We ran r2SCAN on MgSnGe2As4 (Cm) and found that its crystallographic density Dx is 4.845 g/cm^3, its average nearest-neighbor distance is 2.504 angstrom, its a is 11.69 angstrom, its cell length b is 6.088 angstrom, its c lattice constant is 6.569 angstrom and its conventional unit cell angle β is 120.4 degrees.
We ran PBEsol on TaWMo2P4 (Pmm2) (remark: doubtful: it includes the strain energy of another functional's geometry) and found that its heat of formation is -0.74 eV/atom.